Simulation summary

Task: estimate the r2SCAN+rVV10 result for Ba2AlTe4 [P21/m].
Answer: mean Bader atomic volume of barium 28.5 Å³, mean Bader atomic volume of aluminum 8.3 Å³ and mean Bader atomic volume of tellurium 47.4 Å³

Q: What does r²SCAN give for MgZnGa [Amm2]?
A: The mean Bader atomic volume of magnesium is 6.7 Å³, the mean Bader atomic volume of zinc is 18.8 Å³ and the mean Bader atomic volume of gallium is 26.8 Å³.

Q: What does r²SCAN give for the yttrium zirconium fluoride YZrF7 [P21]?
A: The mean Bader atomic volume of yttrium is 11.8 Å³, the mean Bader atomic volume of zirconium is 9.9 Å³ and the mean Bader atomic volume of fluorine is 15.8 Å³.

Q: What does r2SCAN+rVV10 give for Rb2SrI2Cl2 [I4/mmm]?
A: The mean Bader atomic volume of rubidium is 32.1 Å³, the mean Bader atomic volume of strontium is 18.0 Å³, the mean Bader atomic volume of iodine is 63.7 Å³ and the mean Bader atomic volume of chlorine is 36.3 Å³.

Task: estimate the r2SCAN+rVV10 result for the rubidium platinum protactinium selenide RbPtPaSe3 [Cmcm].
Answer: mean Bader atomic volume of rubidium 26.4 Å³, mean Bader atomic volume of platinum 22.9 Å³, mean Bader atomic volume of protactinium 19.5 Å³ and mean Bader atomic volume of selenium 30.3 Å³

Q: What does r²SCAN give for the Mg-Ag-Zn compound Mg2Ag2Zn15 [R-3m]?
A: The mean Bader atomic volume of magnesium is 7.2 Å³, the mean Bader atomic volume of silver is 20.0 Å³ and the mean Bader atomic volume of zinc is 16.0 Å³.

Task: estimate the r2SCAN+U result for Tutton salt Rb2Ni(SeO4)2·6H2O.
Answer: mean Bader atomic volume of rubidium 27.3 Å³, mean Bader atomic volume of nickel 9.0 Å³, mean Bader atomic volume of hydrogen 1.7 Å³, mean Bader atomic volume of selenium 8.7 Å³ and mean Bader atomic volume of oxygen 17.9 Å³

Task: estimate the r²SCAN result for the V-Sn compound VSn2 [P6222].
Answer: mean Bader atomic volume of vanadium 14.1 Å³ and mean Bader atomic volume of tin 24.0 Å³

Q: What does r2SCAN+rVV10 give for C3H8N2S2 [P21/c]?
A: The mean Bader atomic volume of carbon is 8.2 Å³, the mean Bader atomic volume of hydrogen is 4.6 Å³, the mean Bader atomic volume of nitrogen is 12.7 Å³ and the mean Bader atomic volume of sulfur is 31.1 Å³.

Q: What does r2SCAN+rVV10 give for the Rb-Hg-Bi compound Rb4HgBi2 [R-3m]?
A: The mean Bader atomic volume of rubidium is 36.2 Å³, the mean Bader atomic volume of mercury is 47.0 Å³ and the mean Bader atomic volume of bismuth is 71.2 Å³.

Q: What does r²SCAN give for the Y-Hg compound YHg3 [P63/mmc]?
A: The mean Bader atomic volume of yttrium is 16.1 Å³ and the mean Bader atomic volume of mercury is 25.8 Å³.

Task: estimate the r²SCAN result for the Ta-Fe-Pt-Sn compound Ta2FePtSn2 [I-42d].
Answer: mean Bader atomic volume of tantalum 16.1 Å³, mean Bader atomic volume of iron 15.6 Å³, mean Bader atomic volume of platinum 24.2 Å³ and mean Bader atomic volume of tin 20.4 Å³

Task: estimate the r²SCAN result for the Mn-Ni-Cu compound MnNi3Cu4 [C2/m].
Answer: mean Bader atomic volume of manganese 10.5 Å³, mean Bader atomic volume of nickel 11.7 Å³ and mean Bader atomic volume of copper 11.2 Å³

Q: What does r²SCAN give for K2Mg(SeO3)2 [R-3m]?
A: The mean Bader atomic volume of potassium is 18.3 Å³, the mean Bader atomic volume of magnesium is 4.8 Å³, the mean Bader atomic volume of selenium is 13.8 Å³ and the mean Bader atomic volume of oxygen is 15.7 Å³.

Q: What does r2SCAN+rVV10 give for the cesium silver arsenide Cs3Ag3As2 [R-3m]?
A: The mean Bader atomic volume of cesium is 36.8 Å³, the mean Bader atomic volume of silver is 26.1 Å³ and the mean Bader atomic volume of arsenic is 34.2 Å³.

Q: What does r2SCAN+rVV10 give for BaTeSe3 [P21/c]?
A: The mean Bader atomic volume of barium is 26.9 Å³, the mean Bader atomic volume of tellurium is 27.4 Å³ and the mean Bader atomic volume of selenium is 32.1 Å³.

Task: estimate the r²SCAN result for Gd2B4O9 [P-1].
Answer: mean Bader atomic volume of gadolinium 13.8 Å³, mean Bader atomic volume of boron 1.2 Å³ and mean Bader atomic volume of oxygen 12.1 Å³

Q: What does r2SCAN+rVV10 give for the sodium neptunium plutonium selenide Na3NpPu2Se6 [C2/m]?
A: The mean Bader atomic volume of sodium is 9.6 Å³, the mean Bader atomic volume of neptunium is 21.9 Å³, the mean Bader atomic volume of plutonium is 21.6 Å³ and the mean Bader atomic volume of selenium is 37.3 Å³.

Q: What does r2SCAN+rVV10 give for the barium uranium neptunium sulfide BaUNpS6 [P-31c]?
A: The mean Bader atomic volume of barium is 28.6 Å³, the mean Bader atomic volume of uranium is 17.4 Å³, the mean Bader atomic volume of neptunium is 19.2 Å³ and the mean Bader atomic volume of sulfur is 33.0 Å³.

Q: What does r²SCAN give for the La-Rh-In compound LaRhIn [P-62m]?
A: The mean Bader atomic volume of lanthanum is 22.1 Å³, the mean Bader atomic volume of rhodium is 24.9 Å³ and the mean Bader atomic volume of indium is 22.7 Å³.

Q: What does r2SCAN+rVV10 give for C8H7BrO [Cc]?
A: The mean Bader atomic volume of carbon is 10.0 Å³, the mean Bader atomic volume of hydrogen is 6.3 Å³, the mean Bader atomic volume of oxygen is 18.4 Å³ and the mean Bader atomic volume of bromine is 36.9 Å³.

Q: What does r²SCAN give for the Zr-Ti-Ni compound Zr2TiNi2 [Immm]?
A: The mean Bader atomic volume of zirconium is 16.3 Å³, the mean Bader atomic volume of titanium is 13.3 Å³ and the mean Bader atomic volume of nickel is 19.0 Å³.

Q: What does r²SCAN give for Na2SeO4 [Fddd]?
A: The mean Bader atomic volume of sodium is 8.8 Å³, the mean Bader atomic volume of selenium is 8.2 Å³ and the mean Bader atomic volume of oxygen is 17.5 Å³.

Q: What does r²SCAN give for the copper manganese sulfide CuMn2S4 [Fd-3m]?
A: The mean Bader atomic volume of copper is 13.4 Å³, the mean Bader atomic volume of manganese is 9.6 Å³ and the mean Bader atomic volume of sulfur is 22.1 Å³.